{"formula": "Ag3Cu3N2", "sg": "P-4m2", "case": "Pb substituting for Ag (site 2 of 2), 1 in 12", "xc": "PBE", "remark": "doubtful", "net spin moment of the cell [μB]": 0.254, "largest spin moment on one atom [μB]": 0.040}
{"formula": "Ru5Pt", "sg": "P-6m2", "case": "neutral Ru vacancy (site 3 of 3), under +1.5% of biaxial strain in the (0001) plane, 24-atom cell", "xc": "rev-vdW-DF2", "density of states within about 0.4 eV of the Fermi level [states/eV per atom]": 1.168}
{"formula": "orthorhombic GaAl2PAs2(010)", "sg": "Imm2", "case": "film thickness 18.0 Å", "xc": "SCAN", "ionization potential [eV]": 5.52}
{"formula": "orthorhombic AlGa3As3Sb", "sg": "Pmm2", "xc": "GFN1-xTB (tight binding)", "shear modulus (Hill average) [GPa]": 26.70, "Young's modulus (Hill average) [GPa]": 69.56, "highest zone-centre vibration of the computed cell [cm⁻¹]": 318.8, "energy of mixing from Al4As3Sb and Ga4As3Sb in the Pmm2 structure [meV/atom]": -19.81, "Poisson's ratio (Hill average)": 0.303, "Vickers hardness (empirical estimate) [GPa]": 4.031}
{"formula": "Y3BiO4Cl4", "case": "2D sheet", "xc": "PBE", "remark": "doubtful: it includes the strain energy of another functional's geometry", "energy of mixing from BiOCl and YOCl as such sheets [meV/atom]": 12.11}
{"formula": "CuO", "case": "2D sheet", "xc": "PBEsol", "mean distance to the nearest neighbour [Å]": 1.932, "height between the outermost atoms [Å]": 0.518, "mean distance from Cu to its 4 nearest neighbours [Å]": 1.932}
{"formula": "inverse perovskite Sc3InN", "xc": "r2SCAN", "density of states within about 0.4 eV of the Fermi level [states/eV per atom]": 0.442, "shear modulus (Hill average) [GPa]": 89.50, "Young's modulus (Hill average) [GPa]": 212.5, "elastic constant C11 [GPa]": 227.6, "elastic constant C12 [GPa]": 56.06, "elastic constant C44 [GPa]": 92.10}
{"formula": "MnFeTa2O8", "sg": "Cm", "xc": "PBEsol", "volume [Å³ per atom]": 12.5}
{"formula": "diamond (C)", "xc": "PBE", "calculated band gap [eV]": 4.23, "measured": "band gap = 5.48 eV (diamond, 0 K)"}
{"formula": "monoclinic CdMnTe2", "sg": "Cm", "case": "neutral tellurium vacancy (V_Te) (next to 3 Cd and 1 Mn), 32-site supercell", "xc": "LDA", "net spin moment of the cell [μB]": 0.000, "largest spin moment on one atom [μB]": 4.538}
{"formula": "Sc3HfZr2FeTe2", "sg": "Pm", "xc": "PBE", "remark": "doubtful", "density [g/cm³]": 6.962, "mean distance to the nearest neighbour [Å]": 2.785, "lattice constant a [Å]": 7.671, "lattice constant b [Å]": 3.650, "lattice constant c [Å]": 7.824, "β of the conventional cell [°]": 118.5}
{"formula": "monoclinic Sn4SSe2Te", "sg": "Pm", "case": "2D sheet, 1L nanosheet", "xc": "LDA", "remark": "doubtful", "electron affinity [eV]": 3.81}
{"formula": "Ga3N2As", "sg": "I-4m2", "case": "(100) surface, 5.3 Å film", "xc": "PET-OMat-S (machine-learned potential)", "surface energy [J/m²]": 0.86}
{"formula": "rhombohedral YSc2AlN4", "sg": "R3m", "case": "neutral aluminum vacancy (V_Al), 32-site supercell", "xc": "LDA", "calculated widest gap near the Fermi level [eV]": 0.351, "calculated gap between filled and empty levels [eV]": 0.000}
{"formula": "orthorhombic TiNiSi(010)", "case": "film thickness 3.6 Å", "xc": "MACE-MPA-0 (machine-learned potential)", "surface energy [J/m²]": 2.25}
{"formula": "tetragonal In2GaNSb2", "sg": "I-4m2", "xc": "CHGNet 0.3.0 (machine-learned potential)", "volume [Å³ per atom]": 26.1}